Task: estimate the LAK on r2SCAN geometries result for an In atom (with a share of the trapped electrons; neighbours O at 2.09, 2.12, 2.14 and 2.23 Å; nearest metal In at 2.77 Å; 5.63 Å from the defect) at interstitial H (charge -1; as a hydroxyl; nearest metals Zn at 2.4 Å, Zn at 2.4 Å, Ga at 2.5 Å, In at 2.9 Å and Ga at 2.9 Å) in InGaZnO4 (amorphous, low density, 5.53 g/cm³) (remark: such values missed their lab check, which had only other elements; a learned potential made the glass; metals trap two of the electrons, and in HSE06 such forms are almost never as stable as charge +1; includes a lasting rearrangement of the glass).
Answer: C_Q (e²qQ/h) of ¹¹⁵In 395 MHz and quadrupolar asymmetry parameter η_Q 0.33

Q: What does r2SCAN+rVV10 give for the band of the Ga-F stretch of F bonded to Ga (3 modes per cell) on GaN(0001), with three F for every four top Ga atoms (1.0 nm² surface cell) (remark: the slab has an unscreened polarization field)?
A: The average interatomic distance in the bonds that stretch is 1.776 Å and the axial component of the bond's Cartesian interatomic force constant is 20.9 eV/Å².

Task: estimate the DFT (r2SCAN) result for interstitial H2 in amorphous Ga-Zn-O (Ga:Zn = 1:5) (remark: a learned potential made the glass; not checked against measurements).
Answer: scatter (one standard deviation) among sites beside voids of the lowest single-step reaction barrier from H2 to one H on a metal atom and an OH group in charge state 0 0.21 eV and standard deviation across sites next to voids of the minimum single-jump diffusion barrier of H2 (q = 0) 0.27 eV

Q: What does r2SCAN-D4//ωB97X-D3(BJ) give for electron-impact ion-pair formation from gas-phase ReOCl2 giving ReCl2⁺ and O⁻ (remark: not checked against measurements)?
A: The thermochemical onset at 0 K is 13.96 eV.

Task: estimate the DD-PBE0 on HSE06 geometries result for titanium substituting for silicon in beta-silicon nitride (P63/m, #176) (charge -2, spin 1, about Cs symmetry, nucleus: Si with 4 N at 1.67 to 1.76 Å, 3.32 Å from the atom with the most spin, mean of 2 alike).
Answer: net spin within the atom's Voronoi cell 0.006 electrons

Q: What does PBE0-D3(BJ)//ωB97X-D3(BJ) give for the product complex of the gas-phase reaction Hf(N(CH3)2)3Cp + cyclo[NHSiH2NHSiH2] → Hf(cyclo[NSiH2NHSiH2])(N(CH3)2)2Cp + HN(CH3)2 (singlet; second reactant: a molecular model of a silazane ring of two Si; surface modeled: silicon nitride) (remark: not checked against measurements; a structure keeps a stray imaginary mode)?
A: The enthalpy relative to the separated reactants at 298 K is -77.9 kJ/mol.

Q: What does HSE06-D3(BJ)//r2SCAN+rVV10 give for the reaction OH* + BuSH → SBu* + H2O (BuSH = butanethiol) on Si0.5Ge0.5(100), with OH on each dimer's Si and H on its Ge, on alternate sides of the row (surface cell area 1.22 nm²) (remark: r2SCAN+rVV10 missed its lab check on barriers; one random arrangement of the alloy)?
A: The activation barrier relative to the adsorbed state is 1.36 eV and the E_TS relative to the separated reactants is 0.62 eV.

Q: What does r2SCAN+rVV10 give for Zr(OEt)4 adsorbed on bare Cu(111) (coverage 0.67 per nm², intact)?
A: The surface deformation energy is 0.14 eV, the adsorbate preparation energy is 1.10 eV, the interaction energy between the distorted adsorbate and distorted surface is -3.08 eV and the non-local van der Waals contribution to the adsorption energy is -1.06 eV.